Simulation summary

At the HSE06@PBE level, ordered Ga0.75Al0.25As in No. 38 (under 1.5 GPa pressure) shows a computed band gap Eg of 1.60 eV. Experiment gives Ga0.75Al0.25As (alloy, F-43m) a band gap of 1.81 eV (film, 300 K, direct, reflectivity).
According to PBEsol, L12 Pt3Zn in No. 221 (remark: without LO-TO splitting) has a highest optical phonon frequency at Γ of 198 cm^-1.
At the vdW-DF level, MoC2 in No. 194 (remark: doubtful: it includes the strain energy of another functional's geometry) shows a ΔHf of 0.97 eV atom⁻¹.
According to LDA, NbMoS3Se in No. 156 has an electronic DOS in a window of about ±0.2 eV centered on the Fermi energy of 0.440 states/eV per atom.
At the PBE level, Al2PAs in R3m shows a hole effective mass (harmonic mean over directions) of 0.278 mₑ, an isotropic shear modulus μ (Hill approximation) of 43.33 GPa, an E_Hill of 108.9 GPa, an elastic stiffness constant C11 of 140.3 GPa and an elastic stiffness constant C12 of 46.05 GPa.
At the PBEsol+D3(BJ) level, cubic perovskite KZnF3 in No. 221 shows an electron band mass of 0.44 mₑ.
According to HSE06@PBE, a freestanding sheet of In6TeS5 (uniaxial strain εxx = +1.5%, x ∥ shortest lattice vector) (remark: doubtful) has a CBM depth below vacuum of 4.15 eV.
At the HSE06@PBE level, YGaAl2N4 in No. 12 ([100] axis strained uniaxially by +1%) shows a computed minimum direct energy gap of 3.119 eV.
According to HSE06@PBE, Mg2ZnO3 in No. 164 ([0001] axis strained uniaxially by +1.6%) has a computed minimum direct energy gap of 4.972 eV.
At the PBE level, beta-Sn3N4 in P63/m (-3% uniaxial strain along [0001]) shows an average volume per atom of 16.9 Å^3/atom.
According to PBE, a freestanding sheet of GeBiSbTe4 (ε_biax = +1% in plane) (remark: doubtful) has an ionization potential of 4.71 eV.
At the rigid-ion Morse (force field) level, orthorhombic tridymite (SiO2) in No. 20 shows a lowest Γ-point phonon frequency excluding acoustic modes (imaginary reported as negative) of 33.30 cm^-1.